| Formula | Case | Method | Remark | Valence-band splitting Δv(K) between the two highest bands [meV] | Difference in mean electrostatic potential at the atomic sites (upper layer minus lower) [mV] |
|---|---|---|---|---|---|
| parallel-stacked bilayer MoSe2 in AbA BcB registry | P⊥ = 0.5 GPa, sites bottom → top, anions uppercase | HSE06 on r2SCAN+rVV10 geometries | not checked against measurements | 59 | -51.6 |